DFT results

alpha-quartz silica, substitutional Hg on the Si site, net magnetization 1 μB (q = -1), 0 μB (q = -2), metastable geometry for q = -1 / HSE06 (remark: such values missed their lab check) / emission width at 0 K (electron capture at charge -1): 0.53 eV / emission width at 0 K (hole capture at charge -2): 0.52 eV
gallium nitride (GaN), complex of substitutional Sc on the Ga site and the N vacancy, total magnetization (μB): 1 for q = +2, 0 for q = +1 / HSE06 (remark: such values missed their lab check) / emission width at 0 K (electron capture at charge +2): 0.40 eV
baddeleyite-type hafnium oxide, N interstitial, total magnetization (μB): 1 for q = +2, 0 for q = +1 / HSE06 (remark: such values missed their lab check) / emission width at 0 K (electron capture at charge +2): 0.46 eV
beta-Si3N4 (space group P63/m), interstitial Ti, net spin 1 μB at charge -1 and 0 μB at charge -2 / r2SCAN (remark: one charge is never the lowest (negative U); such values missed their lab check) / emission width at 0 K (hole capture at charge -2): 0.61 eV
α-Al2O3 (space group R-3c), Os on Al's site, net spin 1 μB at charge -4 and 2 μB at charge -5, in a metastable form at charge -4 / r2SCAN (remark: one charge is never the lowest (negative U); the same atoms are lower as another defect; an unsure charge correction; such values missed their lab check) / emission width at 0 K (hole capture at charge -5): 0.60 eV
monoclinic zirconia (space group P2₁/c, No. 14), substitutional S on the O site, on O bonded to 3 Zr at 2.09 Å on average, magnetization 0 μB per cell at charge +6 and 1 μB per cell at charge +5, not the lowest-energy form at charge +5 / HSE06 (remark: it has rearranged away from the named sites; one charge is never the lowest (negative U); an unsure charge correction; the host also self-traps holes; such values missed their lab check) / emission width at 0 K (hole capture at charge +5): 0.55 eV
silicon (Si), complex of a substitutional Bi impurity and a Si vacancy, total magnetization (μB): 1 for q = 0, 2 for q = -1 / HSE06 (remark: the spin is unsure; may be a broken-symmetry spin state; such values missed their lab check) / emission width at 0 K (electron capture at charge 0): 0.09 eV / emission width at 0 K (hole capture at charge -1): 0.09 eV
4H-silicon carbide (space group P6₃mc, No. 186), Ni interstitial, total magnetization (μB): 1 for q = +1, 0 for q = 0 / HISS (remark: such values missed their lab check) / emission width at 0 K (electron capture at charge +1): 0.39 eV